| Formula | Symmetry | System | Method | Remark | Energy of formation [eV] |
|---|---|---|---|---|---|
| rhombohedral NaSbTe2 | R-3m | neutral Cu interstitial, 28-atom cell, from the pure elements | DFT-PBEsol | - | 1.14 |
| tetragonal Ba3TaTi2O9 | P4/mmm | neutral vacancy on the Ba sublattice (site 1 of 2), 30-atom cell, from the pure elements | DFT-PBE | - | 3.71 |
| TiSn3S7Se | Cm | neutral Sn vacancy (next to 6 S), 24-atom cell, from the pure elements | PET-OMAD-S+D3(BJ) (machine-learned potential) | - | 2.75 |
| rhombohedral HfTaCN | R3m | neutral vacancy on the N sublattice, 28-atom cell, from the pure elements | DFT (LDA) | doubtful: it includes the strain energy of another functional's geometry | 3.04 |
| trigonal Rh3Si2 | P-3m1 | neutral O interstitial, 30-atom cell, Si-rich | DFT-PBEsol | doubtful | 1.33 |
| wurtzite MgO | P63mc | neutral Mg vacancy, 36-atom cell, O-rich | MACE-MPA-0 (machine-learned potential) | - | 1.60 |
| trigonal ordered Ga0.5Al0.5P | P3m1 | neutral vacancy on the Ga sublattice, 36-atom cell, from the pure elements | SevenNet-0 (machine-learned potential) | - | 2.92 |
| triclinic Ga4Al2P5Sb | P1 | neutral vacancy on the P sublattice (site 4 of 5), 24-atom cell, from the pure elements | PET-OMat-S (machine-learned potential) | - | 2.90 |
| orthorhombic LiLa4CuO8 | Cmmm | neutral F interstitial, 28-atom cell, from the pure elements | DFT (LDA) | - | -1.54 |
| tetragonal LiCuGa2S4 | I-42m | neutral Cu-on-Li antisite, 32-atom cell, from the pure elements | optB86b-vdW | doubtful: it includes the strain energy of another functional's geometry | 1.82 |
| Pb2SSe | R-3m | neutral S vacancy, 28-atom cell, from the pure elements | DFT (LDA) | - | 2.29 |
| NaHS | P21/m | neutral H vacancy, 36-atom cell, from the pure elements | DFT-PBEsol | - | 1.65 |
| NbN | Amm2 | neutral Nb vacancy, under -0.75% of biaxial strain in the (11-20) plane, 32-atom cell, Nb-rich | SevenNet-l3i5 (machine-learned potential) | - | 3.62 |
| wurtzite HgS | - | neutral Ar interstitial, 36-atom cell, S-rich | r2SCAN+rVV10 | doubtful: it includes the strain energy of another functional's geometry | 2.19 |
| trigonal Ga3P2As | P3m1 | neutral As-on-P antisite (site 2 of 2), 24-atom cell, from the pure elements | PBE+D3(BJ) | doubtful: it includes the strain energy of another functional's geometry | 0.31 |
| monoclinic TiSiN2O | Cc | neutral vacancy on the O sublattice, 30-atom cell, from the pure elements | DFT-PBEsol | - | 5.59 |
| SnSi4C5 | R3m | neutral C vacancy (site 4 of 5), 40-atom cell, from the pure elements | PET-OMat-S (machine-learned potential) | - | 2.72 |
| monoclinic ZrSnS2Se2 | Pm | neutral Li interstitial, 24-atom cell, from the pure elements | DFT-PBE | doubtful: it includes the strain energy of another functional's geometry | -2.27 |
| tetragonal Ti2NbN3 | I4/mmm | neutral vacancy on the Nb sublattice, 30-atom cell, from the pure elements | DFT (LDA) | doubtful: it includes the strain energy of another functional's geometry | 2.16 |
| CuAu-ordered In0.5Ga0.5Sb | - | neutral Ga-on-Sb antisite, 32-atom cell, from the pure elements | WC | doubtful: it includes the strain energy of another functional's geometry | 0.82 |
| soluble anhydrite (CaSO4) | P6222 | neutral S interstitial, 36-atom cell, from the pure elements | PW91 | doubtful: it includes the strain energy of another functional's geometry | 2.62 |
| GaSBr | Pmmn | neutral Br vacancy, 24-atom cell, from the pure elements | PET-OMat-S+D3(BJ) (machine-learned potential) | - | 1.88 |
| fluorite-type CoSi2 | Fm-3m | neutral H interstitial, 24-atom cell, Co-rich | DFT-PBEsol | doubtful: it includes the strain energy of another functional's geometry | 0.63 |
| monoclinic PtPdTe4 | P21/c | neutral vacancy on the Pt sublattice, 24-atom cell, from the pure elements | SevenNet-0 (machine-learned potential) | doubtful: it includes the strain energy of another functional's geometry | 1.02 |